Calculations on NiV2O6·4H2O (No. 15) with r2SCAN+U yield a H 1s electron count per atom (filled states) of 0.4 and an occupied H 1s band center relative to the valence band maximum of -6.72 eV.

With DFT-r2SCAN, we obtain for Sc3Ni5Ga6 (Pmmn) a Sc 3d electron count per atom (filled states) of 1.9, a DOS-weighted average of E − E_F over occupied Sc 3d states of -2.18 eV, a Ni 3d electron count per atom (filled states) of 8.9, a DOS-weighted average of E − E_F over occupied Ni 3d states of -2.01 eV, a Ga 4s electron count per atom (filled states) of 1.1 and a DOS-weighted average of E − E_F over occupied Ga 4s states of -7.00 eV.

Calculations on Hf6PdTe2 (No. 189) with DFT-r2SCAN yield a Te 5p electron count per atom (filled states) of 4.1 and a DOS-weighted average of E − E_F over occupied Te 5p states of -5.57 eV.

Calculations on La2Ru5Ga9 (No. 139) with DFT-r2SCAN yield a La 5d electron count per atom (filled states) of 2.4, a DOS-weighted average of E − E_F over occupied La 5d states of -2.92 eV, a La 4f electron count per atom (filled states) of 0.2, a DOS-weighted average of E − E_F over occupied La 4f states of -1.75 eV, a Ru 4d electron count per atom (filled states) of 7.4 and a DOS-weighted average of E − E_F over occupied Ru 4d states of -2.33 eV.